L12 trinickel silicide; vdW-DF-C09; volume per atom: 10 Å³/atom